Calculated properties

Within r2SCAN+U, SnMnTeO6 (space group No. 163) is found to have an energy above hull of 49 meV/atom, a density of 5.98 g/cm³ and a formation energy with spin-orbit coupling of -1.634 eV/atom.